HSE06 predicts that TiRuNi$_{3}$Al$_{3}$ in #38 (+0.8% uniaxial strain along [100]) has a density of electronic states g(E) within roughly 0.2 eV on either side of the Fermi level of 0.354 states/eV per atom.

PBEsol predicts that Sc$_{3}$Al$_{3}$WO$_{12}$ in #146 has a heat of formation of -3.1 eV/atom.

PBEsol predicts that CsNaMg2P2 in P4mm has a lowest zone-center optical phonon frequency (negative if imaginary) of 69.69 1/cm.

MS1 gives Cs$_{2}$CoF$_{5}$ in #123 a net spin moment of 0.0 μB per atom.

SevenNet-l3i5 (machine-learned potential) gives Sr$_{4}$PbO$_{5}$ in #139 (remark: without LO-TO splitting) a highest-frequency Γ mode without LO–TO splitting of 392 1/cm.

r2SCAN+SOC gives CaPb3Ge2O8 in C2 (+1% uniaxial strain along [010], other dimensions held) (remark: doubtful) a direction-averaged hole mass m$_{h}$ (harmonic mean) of 1.731 mₑ.

PBEsol predicts that MoPd$_{3}$Si$_{5}$ in #156 has a density of electronic states g(E) within roughly 0.2 eV on either side of the Fermi level of 0.465 states/eV per atom, a G$_{Hill}$ of 20.68 GPa, an isotropic Young's modulus in the Voigt–Reuss–Hill (VRH) scheme of 59.31 GPa, a C$_{11}$ of 177.2 GPa, a C$_{12}$ of 129.7 GPa and a C$_{13}$ of 130.8 GPa.

vdW-DF-C09 predicts that TiMo$_{5}$Ir$_{2}$ in #115 (+4.5% uniaxial strain along [100], other dimensions held) has a calculated energy band gap of 0.0 eV.